First-principles data

In-Ga-Zn oxide (amorphous, 1:2:1 metal atomic ratio), Zn atom (bonded to 4 O; 3.92 Å from the defect) at an O vacancy (charge +2; the missing O was bonded to 1 In and 2 Ga; nearest metals Ga at 2.1 Å, In at 2.4 Å, Ga at 2.5 Å, Ga at 3.2 Å and Ga at 3.4 Å) by LAK on r²SCAN geometries (remark: such values missed their lab check; a learned potential made the glass) -> quadrupole coupling C_Q of ⁶⁷Zn -25.8 MHz
2L PtS₂ with antiparallel AbC-AcB stacking order, biaxial strain of +2%, stacking sequence read from the bottom up, capital letters denote anions by rev-vdW-DF2 (remark: not checked against measurements) -> valence band maximum relative to the vacuum above -5.960 eV, conduction band minimum relative to the vacuum above -5.021 eV
low quartz (silica), interstitial copper atom (Cuᵢ), charge 0, spin 1/2, about C2 symmetry, nucleus: O with 2 Si at 1.60 to 1.64 Å, 3.56 Å from the atom with the most spin, mean of 2 alike by HSE06 (remark: this charge is never the stable one) -> net p spin on the atom (in its PAW sphere) 0.006 electrons
Ta–N bond cleavage in TaO(OH)₂-NHTaO(OH)₂ (a cluster model of an oxidized tantalum nitride surface) by HF₂⁻ in aqueous solution, 3 extra explicit H2O, [etchant] = 1 M, incoming ligand coordinates to the metal first by ωB97M-V/SMD//B3LYP-D4 (remark: this method missed its lab check; the metal has fewer neighbors than in many solids, so may react far more easily than its film; the metal may hold too few waters; ωB97M-V's barriers on metals are below measured ones; forms with a further bridge, which can be much lower, were left out) -> gas-phase electronic part of the Gibbs energy barrier at 25 °C 71.9 kJ/mol, continuum solvation part of the Gibbs energy barrier at 25 °C 7.4 kJ/mol, zero-point part of the Gibbs energy barrier at 25 °C -20.6 kJ/mol, thermal enthalpy part of the Gibbs energy barrier at 25 °C 2.9 kJ/mol, entropic (-TΔS) part of the Gibbs energy barrier at 25 °C -8.2 kJ/mol
S + Nb system (two neutral atoms in free space), lowest-energy state found, zero impact parameter, as a function of c.m. collision energy by scalar-relativistic LDA (remark: not checked against measurements) -> distance of closest approach (at 1000 eV) 0.533 Å, distance of closest approach (at 3000 eV) 0.363 Å
bare W(110) versus methylated amorphous SiO₂ (SiOCH model) with 2.8 Si-CH₃ per nm² and 1.4 OH per nm², initial uptake of tetrakis(dimethylamido)hafnium after the inhibitor acetic acid (100 Pa; a layer with a one-molecule gap in each cell wherever it stays, which leaves SiOCH with none), p_precursor = 10 Pa by transition-state theory on optB88-vdW//r²SCAN+rVV10 (no better than guessing on published processes) (remark: r2SCAN+rVV10 missed its lab check on sticking probabilities; first steps on ideal surfaces, not a film's selectivity; one patch of a glass that a learned potential made; the slab may have a lower form; this approach missed its lab check on selectivity; uptake on SiOCH may be too high; uptake on W(110) is rough) -> log10 of the uptake rate on W(110) over that on SiOCH (150 °C) -28.1, log10 of the uptake rate on W(110) over that on SiOCH (250 °C) -24.8, log10 of the uptake rate on W(110) over that on SiOCH (350 °C) -22.5
gas-phase dissociative electron attachment e⁻ + Zn(OiPr)2 → Zn(OiPr)⁻ + OiPr by PBE0-D3(BJ)//ωB97X-D3(BJ) (remark: not checked against measurements) -> thermochemical threshold energy at 0 K 1.84 eV
T-phase (P42/nmc) HfO₂ (101) film with 6 layers of metal ions and vacuum on both sides, indexing cell: 3.6 × 3.6 × 5.2 Å, surfaces: bare, defects per 45 Å² cell: 2 In_Hf and 1 V_O, dopant position: outermost cation layer by LDA on r²SCAN+rVV10 geometries (remark: not checked against measurements; includes the doped film's leaving its phase) -> solution energy (taking up bixbyite In2O3 and giving off monoclinic HfO2) -0.346 eV per In, change on doping in the vacuum-level step (face near the dopants minus far face) 1.84 eV